crystal & case & method & remark & core-level C 1s binding energy (from the Fermi level, calibrated to one measured line) [eV] \\
\hline
clean (111) surface of copper & C atom (bonded to 2 H, C and Al, and to Cu of the surface) of intact adsorbed AlEt3, surface concentration Γ = 1.14 nm⁻² & PBEsol ΔSCF on r²SCAN+rVV10 geometries & its lab check passed, but had no case like this & 283.73 \\